Relaxed structures from a DFT study of Cr on Ti's site in TiO2 (P42/mnm)

They can include metastable forms, forms that only their symmetry keeps from distorting, and reference structures, such as a clean host or a free molecule. Many lattices were held, and may come from another functional. Learned potentials proposed many of the starting structures, and made any amorphous part.

A supercell with the defect (1 Cr, 96 O and 47 Ti atoms, charge +1, net moment 1 μB), relaxed in HSE06:
144
Lattice="0 9.1924 8.8595 9.1924 0 -8.8595 0 9.1924 -8.8595" pbc="T T T"
O 7.788 7.788 -14.768
Ti 9.186 9.301 -14.81
Ti 6.921 6.92 -13.283
O 5.502 8.315 -13.277
O 8.312 10.077 -13.272
Ti 6.892 11.474 -13.284
O 7.799 7.798 -11.808
Ti 4.616 9.227 -11.796
O 6.029 10.62 -11.74
O 7.764 12.351 -11.718
O 8.301 5.49 -10.335
Ti 6.868 6.869 -10.334
O 5.491 8.298 -10.336
O 3.697 10.087 -10.336
O 8.216 10.159 -10.337
Cr 7.099 11.335 -10.332
O 5.478 12.895 -10.336
O 8.3 14.692 -10.336
O 7.765 12.35 -8.954
O 7.782 3.192 -8.855
Ti 9.189 4.607 -8.856
O 6.002 6.002 -8.861
O 3.194 7.793 -8.868
O 7.799 7.798 -8.862
Ti 4.562 9.171 -8.87
O 6.031 10.623 -8.933
Ti 4.66 13.717 -8.884
O 8.291 0.903 -7.388
Ti 6.828 2.287 -7.396
O 5.492 3.698 -7.38
O 3.709 5.483 -7.384
O 8.296 5.489 -7.377
Ti 2.216 6.894 -7.366
Ti 6.915 6.918 -7.388
O 0.89 8.303 -7.387
O 5.499 8.312 -7.395
O 3.714 10.097 -7.393
O 8.309 10.073 -7.398
Ti 6.852 11.44 -7.408
Ti 2.337 11.523 -7.395
O 5.504 12.882 -7.389
O 8.285 14.668 -7.394
Ti 6.935 16.129 -7.387
O 6.008 1.406 -5.885
O 3.187 3.193 -5.913
O 7.789 3.184 -5.88
Ti 9.159 4.546 -5.902
Ti 4.607 4.629 -5.931
O 1.412 5.996 -5.915
O 5.995 6.001 -5.91
O 3.199 7.782 -5.915
O 7.787 7.789 -5.902
Ti 4.574 9.157 -5.908
Ti 9.15 9.272 -5.863
O 1.4 10.594 -5.908
O 6.006 10.596 -5.928
O 3.186 12.383 -5.9
O 7.786 12.377 -5.924
Ti 9.139 13.725 -5.915
Ti 4.64 13.857 -5.89
O 5.996 15.194 -5.899
O 0.912 8.281 -4.461
O 3.714 0.905 -4.419
O 5.503 3.688 -4.424
O 3.708 5.48 -4.438
O 8.284 5.475 -4.417
Ti 2.373 6.807 -4.44
Ti 6.897 6.887 -4.434
O 5.488 8.3 -4.434
O 3.7 10.086 -4.434
O 8.288 10.093 -4.424
Ti 2.329 11.519 -4.439
Ti 6.848 11.51 -4.422
O 0.877 12.883 -4.414
O 5.492 12.891 -4.431
O 3.711 14.676 -4.427
O 8.297 14.683 -4.433
Ti 0.124 9.058 -3.062
O 3.19 3.193 -2.956
Ti 0.028 4.634 -2.963
O 1.408 5.998 -2.959
O 5.997 6 -2.953
O 3.193 7.782 -2.956
O 7.786 7.792 -2.958
Ti 4.608 9.211 -2.955
O 5.997 10.6 -2.961
O 3.191 12.38 -2.956
O 7.779 12.384 -2.958
Ti 4.568 13.795 -2.96
O 6.003 15.194 -2.951
Ti 4.635 4.495 -2.935
Ti 9.147 9.156 -2.928
O 1.389 10.583 -2.939
Ti 0.022 13.821 -2.941
O 1.401 15.194 -2.95
O 3.192 16.983 -2.946
Ti 2.243 2.28 -1.485
O 0.89 3.701 -1.476
O 3.703 5.488 -1.476
Ti 2.4 6.86 -1.475
Ti 6.835 6.86 -1.475
O 0.872 8.316 -1.476
O 5.489 8.3 -1.476
O 3.701 10.083 -1.475
O 8.296 10.084 -1.476
Ti 2.251 11.45 -1.48
Ti 6.908 11.556 -1.483
O 0.902 12.899 -1.476
O 5.489 12.894 -1.475
O 3.698 14.681 -1.476
Ti 2.341 16.113 -1.491
O 0.889 17.491 -1.476
O 1.399 1.404 0
O 3.19 3.195 0.004
O 1.408 5.997 0.007
O 5.997 6 -0.001
O 3.192 7.782 0.004
O 7.787 7.792 0.005
Ti 4.585 9.197 0.005
Ti 9.191 9.193 -0.025
O 1.388 10.583 -0.012
O 5.995 10.6 0.01
O 3.191 12.381 0.006
Ti 0.014 13.815 -0.012
Ti 4.568 13.786 -0.002
O 1.4 15.192 0
Ti 0.125 9.057 0.109
O 0.889 3.701 1.483
O 3.708 5.481 1.486
Ti 2.341 6.78 1.483
O 0.911 8.279 1.51
O 5.489 8.301 1.483
O 3.697 10.083 1.482
Ti 2.322 11.513 1.481
O 0.873 12.879 1.463
O 1.411 5.994 2.965
O 3.199 7.782 2.965
Ti 4.573 9.153 2.963
O 1.398 10.593 2.959
Ti 2.245 6.933 4.418
O 0.889 8.302 4.434
Ti 2.296 11.485 4.432
O 0.888 12.893 4.426
O 1.4 10.598 5.906
